1. NiW (P4/mmm): PET-OMat-S (machine-learned potential) Hill shear modulus 89.55 GPa, E_VRH 239.1 GPa, elastic stiffness coefficient c11 414.1 GPa, elastic stiffness coefficient c12 144.6 GPa, elastic stiffness coefficient c13 185.6 GPa, elastic stiffness coefficient c33 323.1 GPa
2. CoGeNiSi (Pmm2): DFT (PBEsol) total magnetic moment per atom 0.11 μB per atom
3. LuNiGa4 (Cmcm): DFT (PBE) maximum spin magnetic moment on a single atom 0.000 Bohr magnetons
4. AuSbS2 (P4mm), +2.4% uniaxial strain along [110]: PBE+D3(BJ) min. optical phonon freq. at Γ (imag. as negative) 57.14 cm⁻¹
5. ordered Sn0.5Ge0.5O (P4/nmm), biaxial ε_∥ = +0.8%, (001) plane: HSE06@PBE calculated direct band gap 2.635 eV
6. AlSc4InN6 (C2/m): DFT (PBEsol) calculated direct band gap 1.591 eV
7. Au3RbS2 (C2/m), under uniaxial strain of -0.75% in the [010] direction: DFT (r2SCAN) distance from sulfur to the furthest atom in its first coordination sphere 2.328 angstrom, average lateral strain 0.086 %
8. SrRuO3 (Pnma), +2.4% biaxial strain in the (100) plane, other dimensions held: TPSS (remark: doubtful) density of states within about 0.4 eV of the Fermi energy 0.884 states/eV per atom
9. HfTiS4 (P-3m1): optB88-vdW calculated bandgap 0.34 eV
10. GeO4Ti (Cmmm), +1.6% biaxial (001) strain at constant perpendicular cell length: optB88-vdW ΔE vs. the undeformed cell 6.588 meV atom⁻¹, average of the two in-plane principal stresses (tension taken as positive) 6.131 GPa
11. rocksalt NTi (Fm-3m), biaxial ε_∥ = -1.5%, (110) plane: GFN1-xTB (tight binding) (remark: without LO-TO splitting) ω_max(Γ) 323 cm⁻¹
12. Hf3ZrO8 (P-4m2): GW (G₀W₀@PBE) calculated direct band gap 6.063 eV
13. Ta2O5 (Cmmm), +2% biaxial strain in the (100) plane: DFT (PBEsol) ΔE vs. the undeformed cell 16.13 meV atom⁻¹, average of the two in-plane principal stresses (tension taken as positive) 9.242 GPa
14. CuO, sheet, +2.4% uniaxial strain in its plane, at right angles to a shortest lattice vector, other dimensions held: DFT (PBEsol) average distance from each atom to its closest neighbor 1.932 angstrom, distance between the outermost atomic planes 0.438 angstrom, shortest Cu–neighbor distance in the first coordination shell 1.932 angstrom, distance from copper to the furthest atom in its first coordination sphere 1.969 angstrom
15. ordered Al1.5Ga0.5S3 (R3): DFT (PBE) formation energy from the elements -0.90 eV/atom
16. BInP2 (P-6m2): rVV10 min. optical phonon freq. at Γ (imag. as negative) -199.0 cm⁻¹